{"compound": "the reaction Zr(CH3O)(MeCp)2(CH3)* → Zr(CH3O)(MeCp)2(CH2)* + H* on Al-terminated D023-ZrAl3(110)", "method": "r²SCAN+rVV10//rev-vdW-DF2", "remark": "the same calculation in rev-vdW-DF2 missed its lab check", "activation barrier relative to the adsorbed reactant [eV]": 0.71, "TS energy vs. gas-phase reactant [eV]": -0.71}